Calculated properties

One H2 molecule in amorphous SiO2 of ordinary density, built by bond switching (at one cell's bottleneck, in a ring of 7 Si and 7 O atoms, centred 2.39 Å from the nearest atom of the undisturbed glass, closest contact H to O 2.39 Å, at the transition state) was studied in r2SCAN+rVV10 (remark: the glass is a bond-switching model), where its ω$_{harm}$ of the guest (highest mode, fixed host) equals 4460 1/cm, its 2nd highest harmonic frequency of the guest (host atoms fixed) equals 580 1/cm, its 3rd highest guest harmonic frequency in the frozen-host approximation equals 440 1/cm, its 4th highest guest harmonic frequency in the frozen-host approximation equals 250 1/cm and its 5th highest guest harmonic frequency in the frozen-host approximation equals 170 1/cm. Within r2SCAN+rVV10, one Kr atom in amorphous organosilicate dielectric (SiCOH) with a CH$_{2}$ bridge fraction of 0.25 (model composition Si$_{32}$C$_{16}$O$_{48}$H$_{32}$) (at one cell's lowest site, centred 3.37 Å from the nearest atom of the undisturbed glass, closest contact Kr to H 3.39 Å, at rest) (remark: the glass is a bond-switching model) is found to have an ω$_{harm}$ of the guest (highest mode, fixed host) of 30 1/cm and a 2nd highest harmonic frequency of the guest (host atoms fixed) of 10 1/cm.